DFT results

PBEsol on r2SCAN+rVV10 geometries gives a polar o-phase (Pca21) HfO₂ (010) film with 6 layers of metal ions and vacuum on both sides (biaxially strained by +3%, bare surfaces, polar axis [001]) (remark: not checked against measurements; it may have no barrier to the lower form; only metastable) a surface energy per unit area (mean of both faces, relative to the equally strained crystal) of 1.75 J m⁻², an E − E_bulk(monoclinic P21/c, unstrained) of 637.8 meV per cation and an absolute electrostatic potential energy difference between the vacuum regions on either side of the slab of 0.00 eV. PBEsol on r2SCAN+rVV10 geometries predicts that a free-standing (110) film of 8 cation layers cut from polar orthorhombic (Pca21) ZrO2 (polar axis c, bare) (remark: not checked against measurements) has a surface energy per unit area (mean of both faces) of 1.53 J m⁻², an energy above the bulk monoclinic (P21/c) polymorph of 495.0 meV per cation, a ΔE_bulk of the parent phase relative to the m-phase (P21/c) of 52.3 meV per cation and an absolute electrostatic potential energy difference between the vacuum regions on either side of the slab of 0.00 eV. r2SCAN on r2SCAN+rVV10 geometries gives a free-standing (-111) film of 5 cation layers cut from monoclinic (P21/c) Hf0.5Zr0.5O2 (Hf and Zr in alternate planes, with 1 × (O added as a peroxide) on each face per 44 Å² cell) (remark: not checked against measurements) a surface energy per unit area (mean of both faces, relative to the crystal and free O2 at 0 K) of 1.29 J m⁻², an E_rel w.r.t. monoclinic P21/c bulk and O₂(g) at 0 K of 354.6 meV per cation, a surface peroxide formation energy E_f per extra O atom (bare slab reference, O₂ reservoir, negative if favorable) of 0.263 eV and an absolute electrostatic potential energy difference between the vacuum regions on either side of the slab of 0.03 eV.